{"formula": "SrCa₂LaNi", "sg": "P4/mmm, No. 123", "xc": "PBEsol", "near-Fermi-level density of states (DOS, window half-width ≈ 0.4 eV) [states/eV per atom]": 0.918}